Calculated properties

Calculations on an O vacancy with 2 La in place of 2 Hf beside it near the interface of amorphous HfO2 on amorphous In2O3 (0.0 Å into the amorphous HfO2 from interface 1) with r²SCAN (remark: one site in one model; shallow levels aren't counted; the defect moves or rebonds away from this site) yield a stable charge state at the VBM of amorphous In2O3 of 2 e and a most stable charge state when E_F lies at the CBM of a-In2O3 of 0.00 e.